Calculated properties

| Compound | Space group | Theory | Density of states at the Fermi energy [per eV per atom] |
|---|---|---|---|
| Ti3ZnN | Pm-3m, #221 | r2SCAN | 0.61 |
| Ni2FeO4 | Fd-3m, #227 | r2SCAN+U | 0.37 |
| Y6AlTe3Se2 | C2/m, #12 | r2SCAN+rVV10 | 0.45 |
| Mg2Ag5Ga4 | Immm, #71 | r2SCAN | 0.28 |
| Y2Ir4ZnGa3 | P-4m2, #115 | r2SCAN | 0.40 |
| NbRh3Zn2 | Cmmm, #65 | r2SCAN | 0.29 |
| La3GaSn6 | Cmmm, #65 | r2SCAN | 0.59 |
| LaNi2Ga2 | P4/nmm, #129 | r2SCAN | 0.69 |
| Sc4AuGaC2 | P-6m2, #187 | r2SCAN | 0.50 |
| Ni6In2AlSn3 | Pmm2 | r2SCAN | 0.50 |
| Zr5CP3 | P6_3/mcm, #193 | r2SCAN | 0.54 |
| Sc12C5S | C2/m, #12 | r2SCAN | 0.42 |